1. H6Hf2Ti3Zr [Pm]: SCAN N(E) within ~0.4 eV of E_F 0.519 states/eV per atom
2. AlAsGaP [Pmm2]: GFN1-xTB (tight binding) cell volume per atom 22 Å³/atom